O-vacancy center plus extra H in the near-interface region of the GeO2/Ge(001) structure, 0.4 Å deep in a-GeO2, measured from interface 1 by HSE06 (remark: one site in one model; the passivant doesn't stay bonded at the defect) => total spin moment in charge state -1 0.00 Bohr magnetons, d_min of the H atom (bond to O, q = -1) 0.979 Å, net atomic charge on the H atom from IAO population analysis, charge state -1 0.38 e